Calculated properties

rev-vdW-DF2 predicts that an ordered monolayer of the thiol C7H8S (R-SH → RS* + H*, R = benzyl, H* on a surface anion) on pristine (-111) facet of monoclinic-phase ZrO2 (Γ = 2.25 molecules nm⁻², 1/cell) (remark: this kind of calculation missed its lab check; such changes were mostly too negative) has a change in work function on coating (the step in the vacuum level, with no band bending) of -0.48 eV.
r²SCAN predicts that an O atom (bonded to 3 Zn; to 1 Ga and 3 Zn without the defect; 2.45 Å from the defect) at interstitial H (charge -1; as a hydroxyl; nearest metals Zn at 2.2 Å, Zn at 2.4 Å, Ga at 2.4 Å, Zn at 2.7 Å and Zn at 2.8 Å) in a-InGaZnO (In:Ga:Zn = 1:3:6) (remark: such values missed their lab check; a learned potential made the glass; metals trap two of the electrons, and in HSE06 such forms are almost never as stable as charge +1; includes a lasting rearrangement of the glass) has a quadrupole coupling C_Q of ¹⁷O of 4.65 MHz and a field-gradient asymmetry η of 0.52.